r²SCAN+rVV10 predicts that an isolated slab of 8 cation layers cut parallel to the (-201) plane of β-Ga₂O₃ (space group C2/m) (indexed with a = 12.2 Å, b = 3.0 Å, c = 5.8 Å, no adsorbates) (remark: not checked against measurements) has a surface stress f along the 3.04 Å cell axis (f > 0 for tension) of -2.67 N/m, a surface stress τ transverse to the 3.04 Å unit-cell edge (τ > 0 tensile) of -2.24 N/m and a surface shear stress magnitude along the 3.04 Å cell vector of 0.01 N/m.